First-principles data

compound; system; method; remark; mean effective coordination number of La; mean bond length of La [Å]; mean Bader charge of La [e]; shortest distance from La to La [Å]; shortest distance from La to O vacancy [Å]; mean change in the bond vectors far from the dopants [Å]
a free-standing (101) film of 6 cation layers cut from tetragonal (P42/nmc) HfO2; indexed on a 3.6 × 3.6 × 5.2 Å cell, bare, doped with 2 La for Hf and 1 O vacancy per 45 Å² cell, dopants in the outermost cation layer; r2SCAN+rVV10; "not checked against measurements; the doped film is only metastable"; 6.3; 2.419; 2.15; 3.55; 4.12; 0.02